* NiPdSi4 (P4/mmm): DFT (PBEsol) V/N 14.5 A^3/atom
* BeHg3S4 (I-42m), +1% biaxial strain in the (001) plane: HSE06 hybrid DFT (remark: without LO-TO splitting) highest-frequency Γ mode without LO–TO splitting 485 1/cm
* VNi2Pd (P4/mmm): r2SCAN+rVV10 net magnetization 0.29 μ_B/atom
* Cs2K2Cd2Te3Se (C2): PET-OMAD-S (machine-learned potential) (remark: without LO-TO splitting) highest-frequency Γ mode without LO–TO splitting 227 1/cm
* Cd3HgS3Te (P3m1): PET-OMAD-S (machine-learned potential) B_0 53 GPa
* RbMg4P2As (P4/mmm): DFT (PBEsol) elastic stiffness constant C13 9.14 GPa, elastic stiffness constant C33 42.01 GPa, elastic stiffness constant C44 4.10 GPa, ν (Hill average) 0.288
* ZrIr2Cu (P4/mmm): r2SCAN meta-GGA ab-plane ρ × λ 8.661 10⁻¹⁶ Ω m², (ρλ)_c 19.75 10⁻¹⁶ Ω m²
* Zr2AgAl (I4/mmm): TM DOS near E_F (about ±0.2 eV) 0.855 states/eV per atom, average band velocity magnitude at E_F 3.961 10⁵ m/s